optB86b-vdW on r²SCAN geometries gives a substitutional Ni impurity at the Al site in tetragonal titanium trialuminide in I4/mmm (lowest-energy inequivalent site) (remark: not checked against measurements) a defect formation energy of dissolved Ni, chemical potentials fixed by bulk Ni and bulk Al of 0.46 eV. transition-state theory on ωB97M-V//r²SCAN+rVV10 predicts that the reaction O-[C4H12NSi]* + Hf(OiPr)4 → O-Hf(OiPr)3* + [C4H12NSi]OiPr (Hf(OiPr)4 = tetraisopropoxohafnium) at a full inhibitor layer of bis(dimethylamino)dimethylsilane (bound by SiMe2(NMe2)2 + H* → SiC4H12N* + C2H7N; 2.1 per nm²) on OH-terminated amorphous SiO2 (4.1 OH nm⁻²) (1.45 nm² slab cell, gas phase at 10 Pa) (remark: not checked against measurements; an unconfirmed saddle; one patch of a glass that a learned potential made; the slab has a lower form; with estimated vibrations) has a log10 of the site-normalised net rate (s⁻¹) at 150 °C, parallel reactions not considered of -8.4, a log10 of the site-normalised net rate (s⁻¹) at 250 °C, parallel reactions not considered of -7.7 and a log10 of the site-normalised net rate (s⁻¹) at 350 °C, parallel reactions not considered of -7.3. r²SCAN with HSE06 band edges predicts that interstitial Si in zincblende zinc selenide (remark: a lower state may be missing; a charge may not be stable; the host's gap may be too narrow) has a (2+/+) thermodynamic transition level above the valence band edge of 1.39 eV, a (2+/+) thermodynamic transition level below the conduction band edge of 1.03 eV, a (+/0) thermodynamic transition level above the valence band edge of 1.44 eV, a (+/0) thermodynamic transition level below the conduction band edge of 0.98 eV, a (0/-) thermodynamic transition level above the valence band edge of 2.37 eV and a (0/-) thermodynamic transition level below the conduction band edge of 0.05 eV. rev-vdW-DF2 on r²SCAN+rVV10 geometries gives one Kr atom in amorphous HfO2 (at one cell's bottleneck, centred 1.18 Å from the nearest atom of the undisturbed glass, closest contact Kr to O 2.43 Å) (remark: not checked against measurements; a learned potential made the glass; bonds of the glass change; the gas only turns or shifts at the saddle; the barrier is only a lower bound for its path; a lower path may be missing) an Ea for permeation (highest transition state on the easiest route through the glass vs. the free gas) of 7.30 eV and an Ea for diffusion (highest transition state on the easiest route through the glass vs. the most stable site) of 4.94 eV. r²SCAN + T-matrix and Boltzmann transport gives interstitial Ag in c-silicon ([defect] = 1×10²⁰ cm⁻³, q = +1, ignoring scattering from mobile carriers) (remark: this method missed its lab check on dopants that give free carriers) a mean phonon-defect scattering rate τ⁻¹ at 1 THz from the force-constant perturbation VK alone of 0.039 ns⁻¹, a mean phonon-defect scattering rate τ⁻¹ at 1.5 THz from the force-constant perturbation VK alone of 0.22 ns⁻¹, a mean phonon-defect scattering rate τ⁻¹ at 2 THz from the force-constant perturbation VK alone of 0.80 ns⁻¹, a mean phonon-defect scattering rate τ⁻¹ at 3 THz from the force-constant perturbation VK alone of 10 ns⁻¹, a mean phonon-defect scattering rate τ⁻¹ at 4 THz from the force-constant perturbation VK alone of 50 ns⁻¹ and a mean phonon-defect scattering rate τ⁻¹ at 6 THz from the force-constant perturbation VK alone of 43 ns⁻¹. harmonic transition-state theory on rev-vdW-DF2 gives the reaction CCHC(C)O* + O* → CCC(C)O* + OH* on Mo(110) (remark: this method missed its lab check on barriers) a lg(kf/s⁻¹) at 200 °C, site-normalised, unit coverages of -7.9, a lg(kf/s⁻¹) at 300 °C, site-normalised, unit coverages of -4.2, a lg(kf/s⁻¹) at 400 °C, site-normalised, unit coverages of -1.7 and a log10(k_rev/s⁻¹) at 300 °C, per site at unit coverages of 5.8. HISS predicts that a •C≡Si_3 centre near the polar-face 4H-SiC/SiO2 interface (0.8 Å into the 4H-SiC from interface 2, the C face, (000-1), of 4H-SiC against SiO2, total charge 0, reaction: C• + HF → C-F + H) (remark: one path at one site in one model; not checked against measurements) has an energy barrier from the initial state to the transition state of 3.62 eV, a reverse barrier of 1.00 eV and a ΔE_rxn of 2.62 eV. r²SCAN predicts that diffusion of interstitial H in cubic trinickel aluminide in Pm-3m (rate-limiting transition state for 3D diffusion, H with 2 Ni and 1 Al neighbors) (remark: run without spin, though r2SCAN would give the crystal moments) has a lower local-mode energy ħω_⊥ of hydrogen transverse to the path (frozen host) of 150 meV and a higher vibrational energy ħω of H perpendicular to the migration path (host atoms fixed) of 263 meV. r²SCAN gives an excess Ru atom in non-crystalline La2Si2O7 (defect charge +3, energetically preferred site of each cell, arithmetic mean over cells) (remark: a learned potential made the glass) a QB(Ru) of 1.50 e and a total spin magnetic moment of 2 μB. ωB97X-D3(BJ) gives the formation of Al(CH2)(CH3)2 and CH4 from Al(CH3)3 and CH3 via gas-phase abstraction a partial atomic charge (Hirshfeld) on Al in product 1 of 0.56 e, an interatomic distance R(C-H) of the newly created bond in the second product of 1.10 angstrom, a Mayer bond order of the second product's new carbon–hydrogen bond of 1.00 and a Hirshfeld charge of the carbon atom in the second product of -0.17 e. harmonic transition-state theory on r²SCAN+rVV10//rev-vdW-DF2 predicts that the reaction BBB* → B2* + B* on Ru(0001) (remark: the same calculation in rev-vdW-DF2 missed its lab check on barriers) has a base-10 logarithm of the forward reaction rate constant in s⁻¹ at 200 °C of 4.0, a base-10 logarithm of the forward reaction rate constant in s⁻¹ at 300 °C of 5.6, a base-10 logarithm of the forward reaction rate constant in s⁻¹ at 400 °C of 6.7 and a log10(k_rev/s⁻¹) at 300 °C, per site at unit coverages of 8.6. harmonic transition-state theory on RPBE//rev-vdW-DF2 predicts that the reaction SiF* → F* + Si* on Ni/Si-terminated NiSi(010) (axes b < a < c) has a base-10 logarithm of the forward reaction rate constant in s⁻¹ at 200 °C of 2.7, a base-10 logarithm of the forward reaction rate constant in s⁻¹ at 300 °C of 4.5, a base-10 logarithm of the forward reaction rate constant in s⁻¹ at 400 °C of 5.7 and a log10(k_rev/s⁻¹) at 300 °C, per site at unit coverages of 5.5.